Computed values

Formula & Space group & System & Method & Remark & Result \\
\hline
amorphous In-Ga-Zn oxide (In:Ga:Zn = 1:1:4) & - & O atom (bonded to 1 In and 3 Zn; 2.96 Å from the defect) at interstitial H (charge -1; as a hydroxyl; nearest metals Ga at 2.5 Å, In at 2.5 Å, In at 2.6 Å, In at 2.7 Å and Zn at 2.8 Å) & LAK on r2SCAN geometries & such values missed their lab check; a learned potential made the glass; it may ionize in a larger cell; metals trap two of the electrons, and in HSE06 such forms are almost never as stable as charge +1; includes a lasting rearrangement of the glass; the sign means little, as η is near 1 & ¹⁷O quadrupolar coupling constant C_Q 1.10 MHz \\
Al(Me-amd)(C2H5)2 adsorbed on Al-terminated θ-CuAl2(001) & - & Me-amd: N,N'-dimethylacetamidinate & RPBE//rev-vdW-DF2 & the same calculation in rev-vdW-DF2 missed its lab check & adsorbate binding energy (negative = attractive) 0.08 eV; formation energy w.r.t. Al(s) + CH4(g) + NH3(g) + H2(g) 7.64 eV \\
α-Al2O3 & R-3c & interstitial C & G₀W₀@r2SCAN + r2SCAN relaxation energies & a lower state may be missing; the host's gap may be too narrow; not converged with the cell's size; not checked against measurements & transition level (+2/0) above Ev 5.39 eV; acceptor ionization energy (0/-1) 5.63 eV; double acceptor level (-1/-2) above Ev 6.24 eV \\
wurtzite ZnO co-doped with Li (25% of cation sites) and In (25% of cation sites) & - & stress-free, one quasi-random Zn24Li12In12O48 cell & r2SCAN+rVV10 & - & mean Born effective charge of oxygen at right angles to the c axis -2.01 e; mean c-axis Born effective charge of O -2.11 e \\
•Ga≡N3 defect near the interface of SiO2 on polar-face GaN & - & 0.7 Å into the GaN from interface 1, the Ga face, (0001), of GaN against SiO2, total charge 0, reaction: among the atoms of Ga• + HF, a step that breaks N-Ga, Ga-F and O-H and forms Ga-H, Ga-F and Ga-O & r2SCAN & one path at one site in one model; a more direct path may be much lower; more than one step, with one saddle converged; not checked against measurements & apparent activation energy relative to the separated neutral dangling bond and gas-phase HF 0.45 eV \\
Si(001)-(2×1) with SB steps having rebonded edges and H passivation away from the reaction site & - & reaction SbH3(g) → SbH2* + H* (dissociative adsorption) at two neighbouring rebonded atoms at a step's foot (bare Si and bare Si), 4.73 nm² cell & r2SCAN+rVV10 & not checked against measurements & E(product) − E(separated reactants) -2.86 eV \\
the reaction Ni(Me-amd)* + H* → Ni* + HMe-amd* on Al/Ni-terminated NiAl(110) & - & HMe-amd: N,N'-dimethylacetamidine, Me-amd: N,N'-dimethylacetamidinate & optB88-vdW//rev-vdW-DF2 & this method puts whole depositions too far uphill & reaction energy with each species adsorbed separately 0.60 eV \\
CH3NCH2 on Si-terminated NbSi2(10-12) & - & - & detailed balance with unit sticking on RPBE//rev-vdW-DF2 & the same calculation in rev-vdW-DF2 missed its lab check on binding energies & common logarithm of the desorption rate coefficient k_des in s⁻¹ at 200 °C 9.8; common logarithm of the desorption rate coefficient k_des in s⁻¹ at 300 °C 11.3; common logarithm of the desorption rate coefficient k_des in s⁻¹ at 400 °C 12.3 \\
an adatom of Ni on free-standing monolayer 2H-MoTe2 & - & - & HSE06 & the same atoms are lower as another defect; a hybrid suits the metal reservoir poorly; not checked against measurements & neutral defect formation energy referenced to fcc Ni 1.69 eV \\
single gas-phase pair of neutral Ga and Ta atoms & - & lowest electronic state found, relative to the separate atoms & scalar-relativistic Hartree-Fock & not checked against measurements; lacks spin-orbit coupling, which matters here & potential energy of interaction with the atoms 1.6 Å apart 14.61 eV; potential energy of interaction with the atoms 1.8 Å apart 6.236 eV; potential energy of interaction with the atoms 2 Å apart 2.121 eV; potential energy of interaction with the atoms 2.2 Å apart 0.211 eV; potential energy of interaction with the atoms 2.4 Å apart -0.507 eV \\
single Cl atom interacting with a perfect free-standing monolayer of 1H-WS2 & - & - & transition-state theory on RPBE-D3(0) on r2SCAN+rVV10 geometries & not checked against measurements; the atom probably desorbs more easily than it passes; rough, by a factor of ten or more; no tunnelling & base-10 logarithm of the through-sheet barrier-crossing rate in s⁻¹ (from the landing position, 25 °C) -138.8; base-10 logarithm of the through-sheet barrier-crossing rate in s⁻¹ (from the landing position, 400 °C) -55.5 \\
amorphous SiO2 surface with an OH density of 4.1 nm⁻² & - & full inhibitor layer of pyridine (bound by pyridine → pyridine*), 1.45 nm² cell, 2.1 molecules per nm² & HSE06-D3(BJ)//r2SCAN+rVV10 & r2SCAN+rVV10 missed its lab check on layers' densities and losses; one more molecule would fit; one patch of a glass that a learned potential made; the slab has a lower form; this layer may not form & mean reaction energy, ΔE_rxn, per molecule -1.00 eV; adsorption reaction energy of the weakest-bound molecule in the layer (negative = exothermic) -0.79 eV \\
interstitial Al in 42% H a-SiC:H & - & charge +1, mean over cells & r2SCAN & the glass is a bond-switching model & total spin magnetic moment at the initial NEB endpoint 0 μ_B; d_min(Al–X), X = any atom, migration initial state 1.60 Å; strain energy of the glass in the initial state of migration 4.70 eV \\
Si-O bond breaking by acid hydrolysis (H3O⁺, aqueous) in the SiF3-OSi(OH)2F cluster model of SiO2 & - & 3 further explicit waters, etchant at 1 mol/L, associative path & PBE0-D3(BJ)/SMD//B3LYP-D4 & this method missed its lab check; probably too high, as the hydronium must stay beside the bond & Gibbs free energy of the fourth transition state (Si-O bond cleavage) relative to the separated reactants at 25 °C 68.0 kJ/mol; Gibbs free energy of the product complex relative to the separated reactants at 25 °C 46.2 kJ/mol \\
Cu(100) with one Cu atom 3.6 Å below the surface replaced by Pt & - & - & RPBE on rescaled rev-vdW-DF2 geometries & the same calculation in rev-vdW-DF2 missed its lab check on pure metals & E_sub (Pt replacing Cu, solid Pt and Cu as references) -0.60 eV; energy of the impurity at this site relative to the same kind of site 5.4 Å deep (negative means more stable here) 0.00 eV \\
reaction Rh(acac)(cod)* → Rh(cod)* + acac* on Rh(111) precovered with 3.8 NH per nm² & - & 1.57 nm² cell, acac: acetylacetonate, cod: 1,5-cyclooctadiene & r2SCAN+rVV10//rev-vdW-DF2 & the same calculation in rev-vdW-DF2 missed its lab check on clean surfaces' barriers; DFT didn't follow the whole path; the slab's lower magnetic state isn't used & intrinsic activation energy of the surface step, from the adsorbed reactant 0.42 eV \\